Calculated properties

At the r²SCAN level, the point defect Va_N⁰ (site 1 of 3) in ordered Sc0.75In0.25N [Pmmm, No. 47] (periodic cell with 32 atoms) shows a mean outward shift of the defect site's first shell of neighbours of 0.083 Å and a largest shift of a host atom of 0.089 Å.

According to r²SCAN, the point defect Bi_In⁰ in InGa2SbBi2 [P3m1, No. 156] (periodic cell with 24 atoms) has a mean outward shift of the defect site's first shell of neighbours of 0.167 Å and a largest shift of a host atom of 0.232 Å.